* amorphous HfO$_{2}$ surface bearing 6.7 OH groups per nm², reaction C11H19O2* + H2O → Hthd + OH* at a full inhibitor layer of 2,2,6,6-tetramethyl-3,5-heptanedione (enol) (bound by Hthd + OH* → C11H19O2* + H2O; 1.7 per nm²), 1.19 nm² cell, gas at 10 Pa: transition-state theory on HSE06-D3(BJ)//r2SCAN+rVV10 (remark: r2SCAN+rVV10 missed its lab check on layers' densities and losses; crowded by its periodic images; one patch of a glass that a learned potential made) lg(r$_{net}$ / s⁻¹) per site, competing pathways excluded, T = 150 °C -11.0, lg(r$_{net}$ / s⁻¹) per site, competing pathways excluded, T = 250 °C -8.7, lg(r$_{net}$ / s⁻¹) per site, competing pathways excluded, T = 350 °C -7.2, lg(r$_{net}$ / s⁻¹) per site, competing pathways excluded, T = 450 °C -6.0
* clean W(110), tetrakis(dimethylamido)hafnium adsorbed on a full inhibitor layer of (dimethylamino)dimethyl(3,3,3-trifluoropropyl)silane (bound by SiMe2(C2H4CF3)(NMe2) → SiC6H13NF3* + CH3*; 1.3 per nm²), 1.48 nm² cell: rev-vdW-DF2//r2SCAN+rVV10 (remark: not checked against measurements; the inhibitors move aside, over an unknown barrier) adsorption energy of the intact molecule, negative when bound -0.96 eV
* bare TiN(100), reaction [C3H3N2]* + Ru(EtCp)2 → EtCp* + [C3H3N2]Ru(EtCp)* (Ru(EtCp)2 = bis(ethylcyclopentadienyl)ruthenium) at a full inhibitor layer of imidazole (bound by imidazole → C3H3N2* + ½ H2; 3.9 per nm²), 1.78 nm² cell, gas at 10 Pa: transition-state theory on r2SCAN+rVV10 (remark: not checked against measurements; from a constrained structure, not a true saddle; other bonds change too; with estimated vibrations) E$_{a}$(from adsorbed state, 250 °C) in the Arrhenius rate law 1.58 eV, base-10 logarithm of the Arrhenius A factor for reaction from the adsorbed precursor state in s⁻¹ at 250 °C 13.5, log10 of the rate constant from the adsorbed state in s⁻¹ at 250 °C -1.8, log10(k_−1/s⁻¹) for the reverse step at 250 °C 0.8, log10 of the forward turnover frequency in s⁻¹ at 250 °C, neglecting the reverse reaction -8.3
* amorphous SiO2 with 4.1 OH per nm², reaction [C8H17O3P]H* + Hf(NMe2)4 → [C8H17O3P]Hf(NMe2)3* + HNMe2 (Hf(NMe2)4 = tetrakis(dimethylamido)hafnium) at a full inhibitor layer of octylphosphonic acid (bound by OctPO3H2 + OH* → PC8H18O3* + H2O; 4.1 per nm²), less one molecule per cell,, 1.45 nm² cell: HSE06-D3(BJ)//r2SCAN+rVV10 (remark: not checked against measurements; a higher saddle may lie on the way; an unconfirmed saddle; one patch of a glass that a learned potential made; the reference layer relaxed to a lower form; the slab has a lower form) transition-state level, with the zero of energy at the separated reactants -0.36 eV, energy barrier with respect to the adsorbed state 0.46 eV
* clean Ru(0001), reaction [CH2O3S]H* + RuO4 → [CH2O3S]ORuO2(OH)* at a full inhibitor layer of methanesulfonic acid (bound by MeSO3H → CH3SO3* + ½ H2; 5.7 per nm²), 1.57 nm² cell, gas at 10 Pa: transition-state theory on optB88-vdW//r2SCAN+rVV10 (remark: not checked against measurements; each molecule is taken to wait as the bound ion; the adsorbed precursor is ionized, so this holds only at about one per cell; with estimated vibrations) lg(r$_{net}$ / s⁻¹) per site, competing pathways excluded, T = 350 °C -0.9
* bare Cu(111), (cyclopentadienyl)trimethoxohafnium adsorbed on a full inhibitor layer of aniline (bound by aniline → C6H6N* + ½ H2; 5.4 per nm²), less one molecule per cell,, 1.48 nm² cell, gas at 10 Pa: transition-state theory on r2SCAN+rVV10 (remark: not checked against measurements; with estimated vibrations) log10 of the equilibrium fractional coverage by the intact molecule at 250 °C, ignoring reactions -9.3